Calculated properties

CCSD(T)//ωB97X-D3(BJ) gives gaseous ScCl2(NHMe) (name: dichloro(methylamido)scandium) (remark: not checked against measurements) a vertical ionization energy of 9.52 eV, an adiabatic ionization energy of 8.79 eV, a vertical electron affinity of 0.80 eV, an adiabatic electron affinity of 0.99 eV and an anion vertical detachment energy of 1.20 eV.
r2SCAN-D4//ωB97X-D3(BJ) predicts that gaseous ScCl3(SMe2) (name: trichloro(dimethyl sulfide)scandium) (remark: not checked against measurements) has a vertical ionization energy of 9.92 eV, an adiabatic ionization energy of 9.24 eV, a vertical electron affinity of 0.36 eV, an adiabatic electron affinity of 0.83 eV and an anion vertical detachment energy of 1.36 eV.
r2SCAN-D4//ωB97X-D3(BJ) predicts that gaseous Si(NMe2)(OH) (name: (dimethylamido)(hydroxo)silicon) (remark: not checked against measurements) has a vertical ionization energy of 8.44 eV and an adiabatic ionization energy of 7.99 eV.
B2GP-PLYP-D3(BJ)//ωB97X-D3(BJ) predicts that gaseous W(NtBu)2(NMe2) (name: bis(tert-butylimido)(dimethylamido)tungsten) (remark: not checked against measurements) has a vertical ionization energy of 6.85 eV, an adiabatic ionization energy of 6.18 eV, a vertical electron affinity of 0.94 eV, an adiabatic electron affinity of 1.15 eV and an anion vertical detachment energy of 1.21 eV.
ωB97M-V//ωB97X-D3(BJ) predicts that gaseous RhH(PF3) (name: hydrido(trifluorophosphine)rhodium) (remark: not checked against measurements) has a vertical ionization energy of 8.21 eV, an adiabatic ionization energy of 7.89 eV, a vertical electron affinity of 0.54 eV, an adiabatic electron affinity of 1.49 eV and an anion vertical detachment energy of 2.67 eV.
ωB97M-V//ωB97X-D3(BJ) gives gaseous BiH3 (name: bismuth trihydride) (remark: not checked against measurements) a vertical ionization energy of 9.84 eV and an adiabatic ionization energy (the cation is rearranged) of 8.30 eV.
r2SCAN-D4//ωB97X-D3(BJ) gives gaseous Mo(O)Et (name: ethyloxomolybdenum) (remark: not checked against measurements) a vertical ionization energy of 7.40 eV and a vertical electron affinity of 0.49 eV.
r2SCAN-D4//ωB97X-D3(BJ) predicts that gaseous ZrCl3(StBu) (name: (tert-butanethiolato)trichlorozirconium) (remark: not checked against measurements) has a vertical ionization energy of 9.13 eV, an adiabatic ionization energy of 8.76 eV, a vertical electron affinity of 1.12 eV, an adiabatic electron affinity of 1.51 eV and an anion vertical detachment energy of 1.75 eV.